{"compound": "NpBr2Cl2", "space_group": "#65", "method": "r2SCAN+rVV10", "hole effective mass along c [m_0]": 1.8, "mh* along b [m_0]": 17, "mh* (∥ a) [m_0]": 19}
{"compound": "Sr2CaBN3", "space_group": "#123", "method": "r2SCAN meta-GGA", "effective mass of holes in the a–b plane [m_0]": 0.58}
{"compound": "BaAl4O7", "space_group": "#62", "method": "r2SCAN meta-GGA", "hole effective mass along c [m_0]": 6.9, "mh* along b [m_0]": 7.3, "mh* (∥ a) [m_0]": 20}
{"compound": "LaAcInN3", "space_group": "P21/m", "method": "r2SCAN meta-GGA", "mh* (∥ a) [m_0]": 0.44, "mh* along b [m_0]": 5.3, "effective mass of holes along c* [m_0]": 11}